Computed values

Compound, Symmetry, System, Theory, Remark, Result
CrSb3Se8, "R-3m, #166", -, r2SCAN+rVV10, -, crystal density 5.709 g/cm³; avg. NN distance rNN 2.623 Å; cell length a 7.567 Å; unit cell dimension c 18.46 Å; mean interatomic distance between selenium and its 3 nearest neighbouring atoms 2.687 Å
Al2AsGa2Sb3, "Cm, #8", "(010) slab, 10.7 Å thin film", hybrid DFT (HSE06), -, γ_surf 0.59 J m-2
AsNa2Tl, "P2_1/m, #11", -, optPBE-vdW, doubtful: it includes the strain energy of another functional's geometry, formation energy -0.33 eV/atom
CuLaPdSn2, "P4/nmm, #129", "(100) slab, 6.7 Å thin film", MACE-MPA-0 (machine-learned potential), -, γ_surf 0.88 J m-2
K2Ag2ZrTe4, C222, "V substituting for Zr, 1 in 4", DFT (r2SCAN), -, net spin magnetic moment per cell 1 μ_B; largest atomic spin magnetic moment 1.335 μ_B
L12 Pd3Ti, -, "Cu-for-Ti substitution (Cu_Ti), on 1 of 8 sublattice sites", DFT (PBEsol), -, energy of substitution 1.72 eV
CdI2-type CaI2, P-3m1, -, DFT (LDA), -, average electron effective mass 0.72 mₑ
Hf3NiRu2, "P4/mmm, #123", "(110) slab, 11.3 Å thin film", DFT (PBEsol), -, γ_surf 2.18 J m-2
Au8Cr, "I4/mmm, #139", "Pt-for-Au substitution (Pt_Au) (next to 10 Au and 2 Cr), on 1 of 24 sublattice sites", DFT (r2SCAN), -, cell length a 8.697 Å; unit cell dimension c 4.099 Å; average distance from the dopant site to its 12 nearest neighbors 2.879 Å; relative variation of the volume per atom -0.650 %
double hexagonal close-packed iron monohydride, -, "(11-20) slab, 5.2 Å thin film", MACE-MPA-0 (machine-learned potential), -, γ_surf 1.98 J m-2
CuGaZr, "Pnma, #62", -, DFT (r2SCAN), -, formation energy -0.51 eV/atom
Nb5RhTa2, "I4/mmm, #139", "neutral missing Ta atom (v_Ta), 32-atom cell, chemical potentials of the pure elements", DFT (PBEsol), -, E_f 3.37 eV
C4Ta3Ti5, "Cm, #8", "neutral missing Ta atom (v_Ta) (site 1 of 3), 24-atom cell, chemical potentials of the pure elements", hybrid DFT (HSE06), doubtful: it includes the strain energy of another functional's geometry, E_f 4.35 eV
CaMgP2Se6, "R3, #146", "sheet, 2-layer slab", rVV10, -, VBM depth below vacuum 6.26 eV
BaSrIn, -, "(110) film, about 14 Å thick", DFT (r2SCAN), -, E_vac − EF 2.76 eV
Cu5ScY4, "P4/mmm, #123", -, DFT (r2SCAN), -, density of states N(E) averaged over approximately EF ± 0.2 eV 0.595 states/eV per atom